| Compound | Space group | System | Functional | Remark | Result |
|---|---|---|---|---|---|
| OH-terminated MgO(111) with a bridging OH density of 13.1 nm⁻² | - | Mg atom (in HMgO; bonded to O, and to 3 O of the surface) of the adsorbed product of the step O-Mg(C5H5)* + H2O → O-Mg(OH)* + CpH (earlier: MgCp2 binds at O-H and loses Cp as CpH), coverage 1.09 × 10¹⁴ cm⁻² | PBEsol ΔSCF on r2SCAN+rVV10 geometries | its lab check passed, but had no case like this; its calibration, in a metal, may not carry over; the product may have lower forms | Mg 2p3/2 binding energy (referenced to the vacuum level of the adsorbate-free surface, calibrated to one measured line) 52.24 eV |
| interstitial O2 molecule in a-InGaO with In:Ga = 1:5 | - | cavity-adjacent position occupied in the 0 charge state by spin-triplet O2, both O atoms uncoordinated by metal | DD-PBE0 | a learned potential made the glass; not checked against measurements, and a related check on crystals missed; one site in one model; includes a lasting rearrangement of the glass | E_c − ε(2-/0) 1.39 eV; E_c − ε(2-/-) 1.21 eV |
| amorphous HfO2 with 6.7×10¹⁴ OH/cm² | - | reaction O-H* + Hf(OtBu)4 → O-Hf(OtBu)3* + tBuOH (Hf(OtBu)4 = tetrakis(tert-butoxo)hafnium) at a full inhibitor layer of butylphosphonic acid (bound by BuPO3H2 + OH* → PC4H10O3* + H2O; 3.3 per nm²), less one molecule per cell,, 1.19 nm² supercell | ωB97M-V//r2SCAN+rVV10 | not checked against measurements; a surface atom is drawn up, over an unknown barrier; one patch of a glass that a learned potential made; the separated products may be too high | reaction energy from the separated reactants to the separated products -0.05 eV |
| polar Pca2_1 Hf0.5Zr0.5O2(001) slab between the (110) faces of two tungsten electrodes shorted together | - | 8 cation layers thick, ordered alloy, bcc W strained to match the film, abrupt single-domain model, polarization referenced to cubic fluorite, top interface with all outermost cations replaced by La and 1/2 O removed per outermost cation, polarization pointing toward that interface | RPBE on r2SCAN+rVV10 geometries | not checked against measurements | change in conduction band offset at the top electrode relative to the stoichiometric interface -0.29 eV |
| clean (100) surface of tungsten | - | one impact of a neutral 25 eV He atom, perpendicular impact on a slab at 0 K, lateral offsets of 1.18 Å from an uppermost W and 1.37 Å from W lying 1.5 Å below the top, depth positive below the highest host atom | r2SCAN molecular dynamics | one trajectory, not a mean | projectile depth d(t = 12.3 fs) 0.51 Å; projectile depth d(t = 14.5 fs) 1.04 Å; projectile depth d(t = 24.7 fs) 1.54 Å; projectile depth d(t = 31.7 fs) 0.36 Å; projectile depth d(t = 33.1 fs) 0.28 Å; projectile depth d(t = 45.1 fs) -1.37 Å |
| amorphous InGaZnO4 of low density (4.75 g/cm³) | - | Ga atom (bonded to 4 O at 1.82 to 1.89 Å), defect-free, quenched sample 2 | r2SCAN with semicore states | such values missed their lab check; a learned potential made the glass | ⁷¹Ga quadrupolar coupling constant C_Q 17.5 MHz |
| magnesium at a Σ5 coincidence-site-lattice symmetric tilt boundary in fcc Ir, (210) plane and [001] tilt axis | - | substitutional solute on the Ir site, 3.03 atoms nm⁻² | PBEsol + Landauer transport | the same calculation in r2SCAN missed its lab check on pure metals' clean boundaries; may not be converged | Δγ_GB (specific resistance change from the clean GB) 0.188 fΩ m²; ASR (area-specific resistance) 0.635 fΩ m²; mean reflection coefficient for electrons 56.7 %; area-normalised Landauer conductance, G/A 0.8929 ×10¹⁵ S/m² |
| dissociative attachment process e + CH2FCF3 → F⁻ + CH2FCF2 in the gas phase | - | parent molecule: 1,1,1,2-tetrafluoroethane | CCSD(T)//ωB97X-D3(BJ) | not checked against measurements | 0 K thermochemical threshold energy 2.05 eV |
| Si | - | O–Zn complex (O_i–Zn_Si), charge -1, spin 1/2, about Cs symmetry, nucleus: Zn with 4 Si at 2.34 to 2.48 Å, part of the defect, 2.48 Å from the atom with the most spin | DFT-HSE06 | the isotropic part lacks core polarization | isotropic hyperfine coupling constant of ⁶⁷Zn -13.5 MHz; ⁶⁷Zn anisotropic hyperfine constant b (A∥ = a + 2b) 11.5 MHz |
| non-crystalline Ga-Zn oxide of metal composition Ga:Zn = 1:5 | - | O atom (bonded to 4 Zn; 3.62 Å from the defect) at an O vacancy holding two H (charge +2; as one H on metal and a hydroxyl; the missing O was bonded to 2 Ga and 1 Zn; nearest metals Ga at 1.4 Å, Zn at 1.9 Å, Ga at 2.3 Å, Zn at 3.6 Å and Zn at 3.6 Å) | LAK on r2SCAN geometries | such values missed their lab check; a learned potential made the glass; includes a lasting rearrangement of the glass | C_Q (e²qQ/h) of ¹⁷O 1.62 MHz |
| 4H-SiC | P63mc, hexagonal | silicon divacancy (v_Si–v_Si), Si(k) and Si(k) sites, total magnetization 2 μ_B (q = 0) and 3 μ_B (q = -1) | DFT-HSE06 | the same atoms are lower as another defect; the spin is unsure; may be a broken-symmetry spin state; such energies were too low in their lab check | vertical luminescence energy for conduction-band electron capture, initial defect charge 0 1.09 eV; vertical optical ionization energy, electron to the conduction band, initial charge state -1 1.86 eV; vertical emission energy for radiative capture of a hole by the defect in charge state -1 1.28 eV; vertical photoionisation energy for hole release from charge state 0 2.05 eV |
| gaseous GaMe3(OH2)⁺ | - | doublet, cation of: aquatrimethylgallium | ωB97X-D3(BJ) | - | largest carbon–gallium–oxygen bond angle 101 ° |